SrZrO3 (R-3) was studied in DFT-HSE06, where its calculated band gap equals 6.33 eV.